First-principles data

Calculations on interstitial H at the coincidence interface of B20 CoSi(001) with Ti(0001) (A = 1.15 nm² per solute, coincidence lattice of 6:15 surface meshes, azimuthal rotation 0°, Ti strained by 3.4% and -0.5%) with RPBE (remark: not checked against measurements; an idealized interface, with no sites tried inside the Ti; the partner has distorted; the interface was relaxed in a higher electronic state) yield a lowest segregation energy relative to an interstitial site in bulk CoSi (negative = favored) of -1.50 eV. Calculations on the reaction Rh(C2H4)2Cp(g) + 2 AlH(CH3)2(g) → RhAl(s) + AlCp(g) + 1/3 CH2CHCCH(g) + 2 C2H4(g) + H2(g) + 8/3 CH4(g) with ωB97M(2) with measured sublimation enthalpies and rev-vdW-DF2's formation energy of the solid (remark: the same calculation in ωB97M-V missed its lab check) yield an enthalpy change of the reaction at 298 K of -2.11 eV. With HSE, we obtain for WCoB (Pnma, orthorhombic) (geometry optimized at the r²SCAN level, axis convention b < a < c) a Fermi velocity averaged over the Fermi surface of 4.09 ×10⁵ m/s. With GGA-PBEsol, we obtain for the band of the C-C stretch of CH bonded to two C and Hf (mixed with the skeletal bend at Hf bonded to five C, N and two O; the lower in wavenumber of 2 such; one mode per cell) at the reacting site after the step O-H* + O-Hf(C5H5)(NMe2)2* → (O)2Hf(C5H5)(NMe2)* + HNMe2 (earlier: HfCp(NMe2)3 binds at O-H and loses NMe2 as HNMe2) on a-SiO2 terminated by OH at an areal density of 4.1 nm⁻² (cell covering 1.5 square nanometres) (remark: one small patch, and a learned potential made the glass; the product may have lower forms) an avg. bond length (stretching bonds) of 1.420 Å. With rev-vdW-DF2, we obtain for the elementary step MoF* + H* → Mo* + HF* on Mo3Si(110) with Si termination (remark: this method missed its lab check; the saddle is only one stage's, and another may be higher; DFT didn't follow the whole path) a transition-state energy relative to the separately adsorbed reactants of 1.51 eV. Calculations on a tungsten-for-strontium substitution (W_{Sr}) in cubic strontium titanium oxide (Pm-3m, cubic) (μi = μi(pure element) for every species) with rev-vdW-DF2 with HSE06 band edges (remark: not checked against measurements) yield a formation energy (EF = Eg/2) of 1.78 eV and a most stable charge state with the Fermi level at midgap of 4 e. With r²SCAN, we obtain for Cl_i in a-In-Zn-O (In:Zn = 1:2) (site with chloride when q = -1, Cl–Zn bond lengths 2.26 and 2.58 Å, n-type limit with EF at the CBM, vs. 1/2 Cl2) (remark: a learned potential made the glass; not checked against measurements; one site in one model; includes a lasting rearrangement of the glass) an energy of formation for charge state -1 of -0.77 eV. With DD-PBE0 on r2SCAN geometries, we obtain for Cu_i in amorphous TiSi2O6 (q = +2, midgap Fermi level, mean over the most stable site in each supercell) (remark: not checked against measurements; a learned potential made the glass) a solution energy relative to an isolated Cu atom of -2.69 eV. With LAK on r2SCAN geometries, we obtain for an O atom (bonded to 1 In and 2 Ga; 3.60 Å from the defect) at an O vacancy (charge 0; the missing O was bonded to 1 Ga and 3 Zn; nearest metals Zn at 1.5 Å, Zn at 1.6 Å, Zn at 1.6 Å, Ga at 2.7 Å and In at 3.5 Å) in amorphous In-Ga-Zn oxide (In:Ga:Zn = 1:2:1) (remark: such values missed their lab check; a learned potential made the glass) a NQCC C_Q for ¹⁷O of 4.94 MHz. With ωB97X-D3(BJ), we obtain for gaseous V(O)H3⁻ (doublet, anion of: trihydridooxovanadium) a largest hydrogen–vanadium–oxygen bond angle of 115 °. Calculations on a silicon-for-beryllium substitution (Si_{Be}) in wurtzite beryllia (P6_3mc, hexagonal) (defect charge q = 0, n_def = 1 × 10^20 cm^-3, orientation-averaged) with r2SCAN + T-matrix and Boltzmann transport (remark: this method missed its lab check) yield a lattice thermal conductivity suppression (1 − κL/κL,0) at 300 K of 65 % and an added lattice thermal resistivity Δ(1/κL) at 300 K of 5.2 m K/kW. Calculations on a vacancy of N next to a vacancy of Si in beta-Si3N4 (P63/m) (charge 0, spin 1/2, on the N site with 3 Si at a mean 1.73 Å, about Cs symmetry, nucleus: Si with 4 N at 1.73 to 1.74 Å, 4.04 Å from the atom with the most spin, mean of 2 alike) with PBEsol on HSE06 geometries yield a net spin within the atom's Voronoi cell of 0.003 electrons. Calculations on the aqueous cleavage of the Si-O bond of Si(OH)3-OSi(OH)3 (a cluster model of SiO2) by water (4 further explicit waters, in pure water, associative path) with ωB97M-V/C-PCM//B3LYP-D4 (remark: this method missed its lab check; the change with temperature is unreliable) yield a per-bond log10 TST rate (rate in s⁻¹) in water alone at T = 80 °C of -2.2 and a per-bond log10 TST rate (rate in s⁻¹) in water alone at T = 160 °C of -1.7. With scalar-relativistic Hartree-Fock, we obtain for an isolated neutral S–Rh atom pair (lowest-energy electronic solution found, vs. two non-interacting atoms) (remark: not checked against measurements) an interaction potential at an internuclear distance of 0.25 Å of 7783.7 eV, an interaction potential at an internuclear distance of 0.3 Å of 5151.7 eV, an interaction potential at an internuclear distance of 0.35 Å of 3589.4 eV, an interaction potential at an internuclear distance of 0.4 Å of 2512.9 eV, an interaction potential at an internuclear distance of 0.45 Å of 1795.0 eV and an interaction potential at an internuclear distance of 0.5 Å of 1317.6 eV. With PBE0-D3(BJ)/SMD//B3LYP-D4, we obtain for the formation of Si(OH)3(CH2CH3) and SiH3(OH) from Si(OH)2(OSiH3)(CH2CH3) and H2O in aqueous solution (in pure water, 1 M undissociated molecules, continuum solvation only) (remark: checked against only a few measurements) a ΔG of reaction (25 °C) of 7.0 kJ mol⁻¹. Calculations on C* on O-precovered, Al/Ni-terminated NiAl(110) (10.7 O/nm²) (0.94 nm² of surface per periodic cell) with RPBE//rev-vdW-DF2 (remark: the same calculation in rev-vdW-DF2 missed its lab check on clean surfaces; the surface itself rearranges) yield an E_f (vs. CH4(g), H2(g)) of 2.57 eV and a ΔΔE_ads vs. clean surface (positive = weaker binding) of 0.17 eV.